DFT (PBE) predicts that skutterudite CoAs<sub>3</sub> (Im-3, #204) has a heat of formation of -0.30 eV per atom.